{"compound": "InGaZnO4 in a low-density amorphous state at 5.24 g/cm³", "system": "O atom (bonded to 3 In; 3.85 Å from the defect) at interstitial H (charge +1; as a hydroxyl; nearest metals In at 2.8 Å, Zn at 2.9 Å, In at 3.0 Å, Zn at 3.0 Å and In at 3.1 Å)", "method": "r²SCAN", "remark": "such values missed their lab check; a learned potential made the glass; includes a lasting rearrangement of the glass", "quadrupole coupling C_Q of ¹⁷O [MHz]": 6.21, "field-gradient asymmetry η": 0.20}